Calculated properties

| Compound | Symmetry | Theory | Shear elastic modulus [GPa] | Elastic modulus [GPa] |
|---|---|---|---|---|
| Ca3Y2As3 | P63/mcm, no. 193 | DFT-r2SCAN | 32 | 81 |